First-principles data

Ge1 Rb1 in I4₁/acd, No. 142 was studied in AMSET without the carriers' screening of phonons (r2SCAN's bands fitted to HSE06's, with spin-orbit coupling), where its hole mobility at 600 K (AMSET) equals 2 cm² V⁻¹ s⁻¹, its AMSET power factor S²σ at optimal hole doping at 600 K equals 0.9 μW/(cm K²), its AMSET-predicted Seebeck coefficient α at n_h = 10¹⁹ cm⁻³ and T = 600 K equals 373 uV/K, its figure of merit zT at 600 K and optimal hole doping, using an assumed value of κ_l equals 0.05, its hole drift mobility along the second-best axis at T = 600 K from AMSET equals 2 cm² V⁻¹ s⁻¹ and its inverse hole lifetime due to polar phonons in the impurity-free crystal at 600 K equals 441.9 per ps.
sulvanite Cu3NbSe4 in P-43m was studied in AMSET without the carriers' screening of phonons (r2SCAN's bands fitted to HSE06's, with spin-orbit coupling), where its hole mobility at 600 K (AMSET) equals 125 cm² V⁻¹ s⁻¹, its AMSET power factor S²σ at optimal hole doping at 600 K equals 31.8 μW/(cm K²), its AMSET-predicted Seebeck coefficient α at n_h = 10¹⁹ cm⁻³ and T = 600 K equals 438 uV/K, its figure of merit zT at 600 K and optimal hole doping, using an assumed value of κ_l equals 1.15, its hole drift mobility along the second-best axis at T = 600 K from AMSET equals 125 cm² V⁻¹ s⁻¹ and its inverse hole lifetime due to polar phonons in the impurity-free crystal at 600 K equals 16.0 per ps.
ordered AgGaSe₀.₅S₁.₅ in C2, No. 5 was studied in AMSET without the carriers' screening of phonons (r2SCAN's bands fitted to HSE06's, with spin-orbit coupling), where its hole mobility at 600 K (AMSET) equals 7 cm² V⁻¹ s⁻¹, its AMSET power factor S²σ at optimal hole doping at 600 K equals 7.0 μW/(cm K²), its AMSET-predicted Seebeck coefficient α at n_h = 10¹⁹ cm⁻³ and T = 600 K equals 447 uV/K, its figure of merit zT at 600 K and optimal hole doping, using an assumed value of κ_l equals 0.32, its hole drift mobility along the second-best axis at T = 600 K from AMSET equals 6 cm² V⁻¹ s⁻¹ and its inverse hole lifetime due to polar phonons in the impurity-free crystal at 600 K equals 201.2 per ps.
Within AMSET without the carriers' screening of phonons (r2SCAN's bands fitted to HSE06's, without spin-orbit coupling), Ba2 I1 In1 O3 in P4/nmm, No. 129 (temperature: 600, bands: hse06, carriers: holes, doping: 19) is found to have a hole mobility at 600 K (AMSET) of 2 cm² V⁻¹ s⁻¹, a hole drift mobility along the second-best axis at T = 600 K from AMSET of 2 cm² V⁻¹ s⁻¹, a POP share of the total hole scattering rate at 600 K (pure crystal) of 97 %, an inverse hole lifetime due to polar phonons in the impurity-free crystal at 600 K of 711.3 per ps, a hole mobility at p = 10¹⁹ cm⁻³ and 600 K (AMSET) of 1 cm² V⁻¹ s⁻¹ and a hole conductivity σ_p from AMSET (10¹⁹ holes/cm³, 600 K) of 2 S/cm.
Within AMSET without the carriers' screening of phonons (r2SCAN's bands fitted to HSE06's, with spin-orbit coupling), stannite-type Cu₂CdSiTe₄ is found to have a hole mobility at 600 K (AMSET) of 91 cm² V⁻¹ s⁻¹, an AMSET power factor S²σ at optimal hole doping at 600 K of 26.3 μW/(cm K²), an AMSET-predicted Seebeck coefficient α at n_h = 10¹⁹ cm⁻³ and T = 600 K of 352 uV/K, a figure of merit zT at 600 K and optimal hole doping, using an assumed value of κ_l of 0.88, a hole drift mobility along the second-best axis at T = 600 K from AMSET of 85 cm² V⁻¹ s⁻¹ and an inverse hole lifetime due to polar phonons in the impurity-free crystal at 600 K of 38.9 per ps.
Ga4 Ge1 Sb2 Se1 in I4̄2m, No. 121 was studied in AMSET without the carriers' screening of phonons (r2SCAN's bands fitted to HSE06's, with spin-orbit coupling), where its hole mobility at 600 K (AMSET) equals 131 cm² V⁻¹ s⁻¹, its AMSET power factor S²σ at optimal hole doping at 600 K equals 34.4 μW/(cm K²), its AMSET-predicted Seebeck coefficient α at n_h = 10¹⁹ cm⁻³ and T = 600 K equals 338 uV/K, its figure of merit zT at 600 K and optimal hole doping, using an assumed value of κ_l equals 1.04, its hole drift mobility along the second-best axis at T = 600 K from AMSET equals 129 cm² V⁻¹ s⁻¹ and its inverse hole lifetime due to polar phonons in the impurity-free crystal at 600 K equals 27.1 per ps.
Within AMSET without the carriers' screening of phonons (r2SCAN's bands fitted to HSE06's, with spin-orbit coupling), CaCuAs in P63/mmc is found to have a hole mobility at 600 K (AMSET) of 123 cm² V⁻¹ s⁻¹, an AMSET power factor S²σ at optimal hole doping at 600 K of 18.3 μW/(cm K²), an AMSET-predicted Seebeck coefficient α at n_h = 10¹⁹ cm⁻³ and T = 600 K of 241 uV/K, a figure of merit zT at 600 K and optimal hole doping, using an assumed value of κ_l of 0.51, a hole drift mobility along the second-best axis at T = 600 K from AMSET of 168 cm² V⁻¹ s⁻¹ and an inverse hole lifetime due to polar phonons in the impurity-free crystal at 600 K of 66.3 per ps.
In1 Li1 Te4 Zn2 in I4̄2m, No. 121 was studied in AMSET without the carriers' screening of phonons (r2SCAN's bands fitted to HSE06's, with spin-orbit coupling), where its hole mobility at 600 K (AMSET) equals 29 cm² V⁻¹ s⁻¹, its AMSET power factor S²σ at optimal hole doping at 600 K equals 12.4 μW/(cm K²), its AMSET-predicted Seebeck coefficient α at n_h = 10¹⁹ cm⁻³ and T = 600 K equals 371 uV/K, its figure of merit zT at 600 K and optimal hole doping, using an assumed value of κ_l equals 0.52, its hole drift mobility along the second-best axis at T = 600 K from AMSET equals 28 cm² V⁻¹ s⁻¹ and its inverse hole lifetime due to polar phonons in the impurity-free crystal at 600 K equals 106.1 per ps.
In2 S1 Te2 in R3m, No. 160 (temperature: 600, bands: hse06, carriers: holes, doping: 19) was studied in AMSET without the carriers' screening of phonons (r2SCAN's bands fitted to HSE06's, with spin-orbit coupling), where its hole mobility at 600 K (AMSET) equals 19 cm² V⁻¹ s⁻¹, its hole drift mobility along the second-best axis at T = 600 K from AMSET equals 28 cm² V⁻¹ s⁻¹, its POP share of the total hole scattering rate at 600 K (pure crystal) equals 76 %, its inverse hole lifetime due to polar phonons in the impurity-free crystal at 600 K equals 141.6 per ps, its hole mobility at p = 10¹⁹ cm⁻³ and 600 K (AMSET) equals 17 cm² V⁻¹ s⁻¹ and its hole conductivity σ_p from AMSET (10¹⁹ holes/cm³, 600 K) equals 27 S/cm.
Within AMSET without the carriers' screening of phonons (r2SCAN's bands fitted to HSE06's, with spin-orbit coupling), Li2SnS3 in C2/c is found to have a hole mobility at 600 K (AMSET) of 3 cm² V⁻¹ s⁻¹, an AMSET power factor S²σ at optimal hole doping at 600 K of 9.2 μW/(cm K²), an AMSET-predicted Seebeck coefficient α at n_h = 10¹⁹ cm⁻³ and T = 600 K of 536 uV/K, a figure of merit zT at 600 K and optimal hole doping, using an assumed value of κ_l of 0.45, a hole drift mobility along the second-best axis at T = 600 K from AMSET of 4 cm² V⁻¹ s⁻¹ and an inverse hole lifetime due to polar phonons in the impurity-free crystal at 600 K of 427.2 per ps.
Within AMSET without the carriers' screening of phonons (r2SCAN's bands fitted to HSE06's, with spin-orbit coupling), Hg2 Mg1 Se3 in Imm2, No. 44 is found to have a hole mobility at 600 K (AMSET) of 8 cm² V⁻¹ s⁻¹, an AMSET power factor S²σ at optimal hole doping at 600 K of 9.1 μW/(cm K²), an AMSET-predicted Seebeck coefficient α at n_h = 10¹⁹ cm⁻³ and T = 600 K of 423 uV/K, a figure of merit zT at 600 K and optimal hole doping, using an assumed value of κ_l of 0.37, a hole drift mobility along the second-best axis at T = 600 K from AMSET of 6 cm² V⁻¹ s⁻¹ and an inverse hole lifetime due to polar phonons in the impurity-free crystal at 600 K of 274.6 per ps.
Within AMSET without the carriers' screening of phonons (r2SCAN's bands fitted to HSE06's, with spin-orbit coupling), Ca3 F2 Sn1 in Cmcm, No. 63 is found to have a hole mobility at 600 K (AMSET) of 2 cm² V⁻¹ s⁻¹, an AMSET power factor S²σ at optimal hole doping at 600 K of 3.6 μW/(cm K²), an AMSET-predicted Seebeck coefficient α at n_h = 10¹⁹ cm⁻³ and T = 600 K of 472 uV/K, a figure of merit zT at 600 K and optimal hole doping, using an assumed value of κ_l of 0.19, a hole drift mobility along the second-best axis at T = 600 K from AMSET of 2 cm² V⁻¹ s⁻¹ and an inverse hole lifetime due to polar phonons in the impurity-free crystal at 600 K of 366.5 per ps.